DFT results

When monoclinic ordered Sr0.5Ca0.5PbTe0.5S1.5 (Pm) is calculated with HSE06, the a-axis lattice constant is 7.462 angstrom, the b lattice parameter is 4.296 angstrom, the c is 7.563 angstrom, the crystal density is 5.539 g/cm³, the mean nearest-neighbour distance is 2.886 angstrom and the lattice parameter β (conventional cell) is 108.7 deg.
When orthorhombic NiCuAl intermetallic (Cmcm) (+2.4% biaxial strain in the (010) plane) is calculated with r2SCAN, the a-axis lattice constant is 3.140 angstrom, the b lattice parameter is 11.61 angstrom, the c is 3.953 angstrom, the crystal density is 6.881 g/cm³, the mean nearest-neighbour distance is 2.472 angstrom and the shortest Ni–neighbor distance in the first coordination shell is 2.464 angstrom.
When monoclinic ordered Cs0.5Rb0.5AuTeSe2 (C2) is calculated with r2SCAN, the a-axis lattice constant is 6.907 angstrom, the b lattice parameter is 12.91 angstrom, the c is 7.898 angstrom, the crystal density is 5.736 g/cm³, the mean nearest-neighbour distance is 2.682 angstrom and the lattice parameter β (conventional cell) is 103.4 deg.
We ran r2SCAN on CaSc2HfO6 (R-3) and found that its a-axis lattice constant is 5.443 angstrom, its c is 16.33 angstrom, its crystal density is 4.810 g/cm³ and its mean nearest-neighbour distance is 2.090 angstrom.